{"compound": "Bi2CoNiZr2", "space_group": "P-4m2", "method": "WC", "mean atomic volume [A^3/atom]": 20}
{"compound": "MgHfNbC", "space_group": "P2/m", "method": "HSE06 hybrid DFT", "mean atomic volume [A^3/atom]": 17}
{"compound": "NaBe4As3", "space_group": "R-3m", "method": "r2SCAN meta-GGA", "mean atomic volume [A^3/atom]": 16}
{"compound": "Fe5Ga", "space_group": "P4/mmm", "method": "DFT (PBEsol)", "remark": "doubtful", "mean atomic volume [A^3/atom]": 11}